DFT results

When (111) cleavage through a layer of substitutional Ni on Co sites in CoSi2 (cobalt silicide) in Fm-3m (fluorite-type structure, 2.05 Ni per nm² (1 per 4 primitive surface cells), charge-neutral cell, cleaved between atomic planes 1.53 Å apart, Si-terminated on both sides) is calculated with RPBE on rescaled r²SCAN geometries (remark: not checked against measurements), the change in the rigid work of separation per Ni atom (from the pure crystal's) is -0.21 eV, the peak traction (in rigid separation, estimated at r2SCAN's peak opening) is 24.9 GPa and the relative change in the peak traction (from the pure crystal's, estimated at r2SCAN's peak opening) is -0.9 %.
When (100) cleavage through a layer of substitutional Ni on Cu sites in Cu in Fm-3m (1 Ni per 4 primitive in-plane unit cells (planar density 3.92 × 10¹⁴ cm⁻²), electrically neutral cell, fracture plane between layers initially 1.79 Å apart) is calculated with r²SCAN+rVV10 on r²SCAN geometries (remark: not checked against measurements), the change in the rigid work of separation per Ni atom (from the pure crystal's) is 0.41 eV, the peak traction (in rigid separation, estimated at r2SCAN's peak opening) is 27.2 GPa and the relative change in the peak traction (from the pure crystal's, estimated at r2SCAN's peak opening) is 7.6 %.